First-principles data

Compound & Symmetry & Functional & Result \\
\hline
CsAuSe$_{2}$ & P4/mbm, no. 127 & hybrid DFT (HSE06) & calculated least direct gap 2.10 eV; calculated band gap with spin-orbit coupling 1.71 eV; calculated least direct gap with spin-orbit coupling 2.07 eV \\
C$_{15}$H$_{11}$Cl$_{2}$NOS & P$\bar{1}$, no. 2 & r²SCAN+rVV10 & electrons per atom (filled shells, C 2p) 2.7; band centre from the valence band top (filled shells, C 2p) -5.10 eV; electrons per atom (filled shells, H 1s) 0.7; band centre from the valence band top (filled shells, H 1s) -5.94 eV; electrons per atom (filled shells, O 2p) 4.6; band centre from the valence band top (filled shells, O 2p) -3.47 eV \\